Q: What does r²SCAN give for ZnAuLa2 [Pmma, No. 51]?
A: The permittivity at 633 nm (ε1) is -4.9 and the permittivity at 633 nm (ε2) is 20.

Q: What does r²SCAN+rVV10 shifted to the HSE06 gap give for C2H5NO [R3c]?
A: The refractive index at long wavelengths is 1.54, the electronic permittivity is 2.38, the refractive index at 589 nm is 1.56, the birefringence at long wavelengths is 0.076, the birefringence at 589 nm is 0.080 and the Abbe number is 56.

Task: estimate the r²SCAN result for Cu2F5 [P-1, No. 2].
Answer: nearest neighbours (Cu–F) 1.79 Å

Q: What does r²SCAN give for Ni3Mg2Sc2 [R-3m, No. 166]?
A: The resistivity times mean free path along worst axis is 18.0 ×10⁻¹⁶ Ω m².

Q: What does r²SCAN give for Na2Cr2AsSe6 [C2/m]?
A: The calculated band gap is 0.33 eV.

Q: What does r²SCAN give for V3W2Si3 [Ibam]?
A: The nearest neighbours (Si–Si) is 2.38 Å, the nearest neighbours (V–V) is 2.38 Å, the nearest neighbours (V–Si) is 2.47 Å and the nearest neighbours (W–Si) is 2.51 Å.

Task: estimate the r²SCAN+rVV10 result for C11H8Cl2N2OZn [C2/c, No. 15].
Answer: bulk modulus 15 GPa

Q: What does r²SCAN+U give for ReNiBa2O6 [Fm-3m, No. 225]?
A: The site moments (Ni) is 1.75 μB, the site moments (Re) is 0.49 μB and the site moments (O) is 0.05 μB.
In experiments on ReNiBa2O6 (six-layer hexagonal, P3m1), the ordered moment is 1.6 μB (for Ni, along c, neutron powder diffraction).